Task: estimate the WC result for tetragonal Pt2 Sn1 Sr5 [I4/mcm, no. 140] (remark: doubtful: it includes the strain energy of another functional's geometry).
Answer: formation energy from the elements -0.79 eV atom⁻¹

Task: estimate the r2SCAN+SOC result for orthorhombic Ba1 Ga2 Ni1 [Cmcm, no. 63] (sheared by +1.12% between the [001] and [010] axes).
Answer: theoretical energy band gap 0.00 eV

Q: What does GGA-PBEsol give for rhombohedral Pd3 Rh2 [R-3m, no. 166] (+1.6% [1-100] uniaxial strain)?
A: The volume per atom is 14.2 Å³ per atom.

Task: estimate the MACE-MPA-0 (machine-learned potential) result for tetragonal Au1 Ni9 Sn2 [P4/mmm, no. 123] (remark: without LO-TO splitting).
Answer: highest optical phonon frequency at Γ 235 cm-1

Task: estimate the PBEsol+DMFT result for orthorhombic B4 Mn1 [Pnnm, no. 58] (+1.5% [001] uniaxial strain).
Answer: theoretical energy band gap 0.00 eV

Task: estimate the r²SCAN result for triclinic Al1 Ga4 N1 P4 [P1, no. 1].
Answer: hole eff. mass (directional harmonic avg.) 0.325 mₑ

Q: What does HSE06 give for orthorhombic Co1 Ir1 Rh1 V1 [Pmmm, no. 47]?
A: The transverse acoustic velocity v<sub>T</sub> in polycrystalline form is 3.809 km/s and the θ<sub>D</sub> from elastic constants is 542.2 K.

Task: estimate the rVV10 result for monoclinic C2 N4 O4 S3 [C2/c, no. 15] (P = 4.5 GPa) (remark: doubtful).
Answer: average electron effective mass 2.26 mₑ